Compound & Functional & Remark & Site-to-site σ of the effective U beside voids [eV] \\
\hline
interstitial molecular O$_2$ in amorphous indium zinc oxide (In:Zn = 1:5) & HSE06 (relaxed in HSE06) & a learned potential made the glass; not checked against measurements, and a related check on crystals missed & 0.59 \\